Computed values

Within DFT-r2SCAN, Sc3Fe4Ge2Si2 [Immm] is found to have an electrons per atom (filled shells, Ge 4p) of 3.3, a band centre from the Fermi level (filled shells, Ge 4p) of -2.95 eV, an electrons per atom (filled shells, Si 3p) of 3.3 and a band centre from the Fermi level (filled shells, Si 3p) of -3.57 eV.
Within DFT-r2SCAN, La3Cu4Ga4 [Immm, #71] is found to have a width of hyperbolic range of 0.00 eV and a mean interband ε2 from 800 to 2500 nm of 37.
Within r²SCAN+rVV10, Na2ThTe3 [C2/m, #12] is found to have a mean electron effective mass of 0.69 m_e.
Ta8Mo [I4/mmm, #139] was studied in DFT-r2SCAN, where its interband ε2 (0.5 eV) equals 110, its interband ε2 (0.75 eV) equals 35, its interband ε2 (1 eV) equals 15, its interband ε2 (1.25 eV) equals 9.8, its interband ε2 (1.5 eV) equals 9.0 and its interband ε2 (2 eV) equals 11.
Within DFT-r2SCAN, YBi15O24 [Pm] is found to have an electron mass (along b) of 0.33 m_e, an electron mass (at 19° from [101]) of 0.36 m_e and an electron mass (along [10−1]) of 0.42 m_e.
Within DFT-r2SCAN, TmRuGa3 [Pm-3m] is found to have an electrons per atom (filled shells, Ga 4p) of 2.0 and a band centre from the Fermi level (filled shells, Ga 4p) of -3.37 eV.
LaBi5O9 [Cm] was studied in r²SCAN + SOC, where its valence spin splitting equals 0.00 meV, its conduction spin splitting equals 23 meV and its conduction spin splitting coefficient α equals 0.12 eV Å.
YAcGeO5 [C2/c] was studied in DFT-r2SCAN, where its mean Bader basin volume (Y) equals 12.4 Å³, its mean Bader basin volume (Ac) equals 22.4 Å³, its mean Bader basin volume (Ge) equals 8.1 Å³ and its mean Bader basin volume (O) equals 15.9 Å³.